DFT results

orthorhombic Fe₅Ag₂Pt₂Ni [Pmm2] was studied in GAM (remark: doubtful: it includes the strain energy of another functional's geometry), where its E_f equals 0.12 eV/atom.